Simulation summary

The zinc-zinc pair (ZnIn–ZnIn) in bixbyite indium oxide (No. 206) (charge -1, spin 1/2, on the In site with 6 O at a mean 2.18 Å and the In site with 6 O at a mean 2.19 Å, about C1 symmetry, nucleus: Zn with 5 O at 2.05 to 2.16 Å, part of the defect, 2.58 Å from the atom with the most spin) was studied in PBEsol on HSE06 geometries (remark: this charge is never the stable one; the isotropic part lacks core polarization), where its isotropic ⁶⁷Zn hyperfine coupling a equals -11.1 MHz and its axial ⁶⁷Zn hyperfine coupling b (A∥ = a + 2b) equals 2.39 MHz.